DFT results

beta-gallia (No. 12), Ga vacancy defect next to a substitutional In impurity at the Ga site, charge -2, spin 1/2, on the Ga site with 4 O at a mean 1.84 Å and the Ga site with 6 O at a mean 2.00 Å, about Cs symmetry, nucleus: O with 2 Ga at 1.97 to 1.98 Å, with the most spin | r2SCAN on HSE06 geometries (remark: in a test radical the isotropic part was over 25% off the all-electron value) | isotropic ¹⁷O hyperfine coupling a: -101 MHz | axial ¹⁷O hyperfine coupling b (A∥ = a + 2b): -130 MHz
α-aluminium oxide (No. 167), substitutional Pd impurity at the Al site, charge -2, spin 1/2, about C1 symmetry, nucleus: O with 3 Al at 1.78 to 1.89 Å and 1 Pd at 2.07 Å, 2.07 Å from the atom with the most spin | hybrid DFT (HSE06) | isotropic ¹⁷O hyperfine coupling a: -40.5 MHz | axial ¹⁷O hyperfine coupling b (A∥ = a + 2b): -11.7 MHz | quadrupole coupling eQVzz/h of ¹⁷O: 1.58 MHz | field-gradient asymmetry η: 0.68 | net spin on the atom (in its Voronoi cell): 0.065 electrons | net s spin on the atom (in its PAW sphere): 0.005 electrons
monoclinic hafnium dioxide, substitutional Sc impurity at the Hf site next to a substitutional In impurity at the Hf site, charge -1, spin 1/2, about C1 symmetry, nucleus: O with 2 Hf at 2.05 to 2.07 Å and 1 Sc at 2.15 Å, 2.4 Å from the atom with the most spin | DD-PBE0 on HSE06 geometries (remark: a lower, rearranged state exists) | isotropic ¹⁷O hyperfine coupling a: -38.7 MHz | axial ¹⁷O hyperfine coupling b (A∥ = a + 2b): -35.8 MHz | quadrupole coupling eQVzz/h of ¹⁷O: -3.46 MHz | net spin on the atom (in its Voronoi cell): 0.218 electrons
hafnon (hafnium orthosilicate), H interstitial next to a substitutional Al impurity at the Si site, charge -1, spin 1/2, about C1 symmetry, nucleus: O with 1 Si at 1.64 Å and 2 Hf at 2.15 to 2.19 Å, 2.1 Å from the atom with the most spin | hybrid DFT (HSE06) (remark: this charge is never the stable one) | isotropic ¹⁷O hyperfine coupling a: -36.2 MHz | axial ¹⁷O hyperfine coupling b (A∥ = a + 2b): -9.08 MHz | quadrupole coupling eQVzz/h of ¹⁷O: -2.86 MHz | field-gradient asymmetry η: 0.84 | net spin on the atom (in its Voronoi cell): 0.051 electrons | net s spin on the atom (in its PAW sphere): 0.004 electrons
C-type yttrium(III) oxide, substitutional N impurity at the O site next to a substitutional Ge impurity at the Y site, charge +3, spin 1/2, on the Y site with 6 O at a mean 2.28 Å, about C1 symmetry, nucleus: O with 1 Ge at 1.94 Å and 3 Y at 2.34 to 2.40 Å, 2.87 Å from the atom with the most spin | r2SCAN on HSE06 geometries (remark: in a test radical the isotropic part was over 25% off the all-electron value) | isotropic ¹⁷O hyperfine coupling a: -8.74 MHz | axial ¹⁷O hyperfine coupling b (A∥ = a + 2b): -4.02 MHz
HZO (No. 7), substitutional La impurity at the Zr site next to a substitutional La impurity at the Zr site, polar orthorhombic phase, Hf and Zr in alternate (001) planes, charge -1, spin 1/2, about C1 symmetry, nucleus: O with 1 O at 2.06 Å, 1 Hf at 2.08 Å, 1 Zr at 2.12 Å and 1 La at 2.30 Å, with the most spin | PBEsol on HSE06 geometries (remark: this charge is never the stable one) | isotropic ¹⁷O hyperfine coupling a: -39.4 MHz | axial ¹⁷O hyperfine coupling b (A∥ = a + 2b): -69.8 MHz | quadrupole coupling eQVzz/h of ¹⁷O: -6.60 MHz | net spin on the atom (in its Voronoi cell): 0.434 electrons
MgO (Fm-3m), B on Mg's site next to Ti on Mg's site, charge +2, spin 1/2, about C1 symmetry, nucleus: O with 1 Ti at 2.09 Å and 5 Mg at 2.11 to 2.12 Å, 2.09 Å from the atom with the most spin | DD-PBE0 on HSE06 geometries | isotropic ¹⁷O hyperfine coupling a: 0.65 MHz | axial ¹⁷O hyperfine coupling b (A∥ = a + 2b): -3.89 MHz | quadrupole coupling eQVzz/h of ¹⁷O: 0.82 MHz | net spin on the atom (in its Voronoi cell): 0.026 electrons
rutile GeO2 (P42/mnm), Al on Ge's site next to a vacancy of O, charge 0, spin 1/2, about C2v symmetry, nucleus: O with 3 Ge at 1.87 to 1.91 Å, 1.88 Å from the atom with the most spin, mean of 2 alike | r2SCAN on HSE06 geometries (remark: this charge is never the stable one; in a test radical the isotropic part was over 25% off the all-electron value) | isotropic ¹⁷O hyperfine coupling a: -25.6 MHz | axial ¹⁷O hyperfine coupling b (A∥ = a + 2b): -4.20 MHz
low quartz (silicon dioxide), substitutional Cd impurity at the Si site, charge +1, spin 3/2, about C1 symmetry, nucleus: O with 1 Si at 1.59 Å and 1 Cd at 2.02 Å, 2.58 Å from the atom with the most spin | hybrid DFT (HSE06) (remark: a lower, rearranged state exists) | isotropic ¹⁷O hyperfine coupling a: -14.0 MHz | axial ¹⁷O hyperfine coupling b (A∥ = a + 2b): -3.56 MHz | quadrupole coupling eQVzz/h of ¹⁷O: 3.55 MHz | field-gradient asymmetry η: 0.65 | net spin on the atom (in its Voronoi cell): 0.073 electrons | net s spin on the atom (in its PAW sphere): 0.006 electrons
monoclinic zirconium oxide (No. 14), substitutional S impurity at the O site, charge +1, spin 1/2, on the O site with 3 Zr at a mean 2.09 Å, about C1 symmetry, nucleus: O with 3 Zr at 2.07 to 2.17 Å, 3.03 Å from the atom with the most spin | hybrid DFT (HSE06) (remark: this charge is never the stable one) | isotropic ¹⁷O hyperfine coupling a: -6.14 MHz | axial ¹⁷O hyperfine coupling b (A∥ = a + 2b): -3.93 MHz | quadrupole coupling eQVzz/h of ¹⁷O: 1.67 MHz | field-gradient asymmetry η: 0.51 | net spin on the atom (in its Voronoi cell): 0.026 electrons | net s spin on the atom (in its PAW sphere): 0.001 electrons
wurtzite ZnO (P63mc), S on O's site next to a vacancy of Zn, charge +1, spin 1/2, about C1 symmetry, nucleus: O with 1 S at 1.63 Å and 2 Zn at 2.09 to 2.14 Å, 1.63 Å from the atom with the most spin | r2SCAN on HSE06 geometries (remark: in a test radical the isotropic part was over 25% off the all-electron value) | isotropic ¹⁷O hyperfine coupling a: -14.7 MHz | axial ¹⁷O hyperfine coupling b (A∥ = a + 2b): -16.0 MHz
zinc-blende GaAs (F-43m), N on As's site next to O on As's site, charge 0, spin 1/2, about Cs symmetry, nucleus: O with 3 Ga at 1.99 to 2.00 Å, part of the defect, 3.26 Å from the atom with the most spin | PBEsol on HSE06 geometries (remark: this charge is never the stable one) | isotropic ¹⁷O hyperfine coupling a: -60.4 MHz | axial ¹⁷O hyperfine coupling b (A∥ = a + 2b): -3.99 MHz | quadrupole coupling eQVzz/h of ¹⁷O: 6.68 MHz | net spin on the atom (in its Voronoi cell): 0.054 electrons
rutile titania, substitutional Mo impurity at the Ti site, charge -1, spin 3/2, about D2h symmetry, nucleus: O with 2 Ti at 1.90 to 1.92 Å and 1 Mo at 2.06 Å, 2.06 Å from the atom with the most spin, mean of 4 alike | DD-PBE0 on HSE06 geometries | isotropic ¹⁷O hyperfine coupling a: 2.20 MHz | axial ¹⁷O hyperfine coupling b (A∥ = a + 2b): 1.18 MHz | quadrupole coupling eQVzz/h of ¹⁷O: 1.71 MHz | net spin on the atom (in its Voronoi cell): 0.060 electrons